Compound; Symmetry; Functional; Result
LuSI; Pmmn; GGA-PBE; calculated bandgap energy 2.65 eV
KAgSe; P4/nmm; HSE06; calculated minimum direct energy gap 1.40 eV